Computed values

the α2-Ti3Ga (0001) surface (6.9 Å thick) was studied in r²SCAN, where its WF equals 4.13 eV.

Within GGA-PBE, cubic ordered PbSe0.25S0.75 (Pm-3m) is found to have a θ_D from elastic constants of 213.8 K.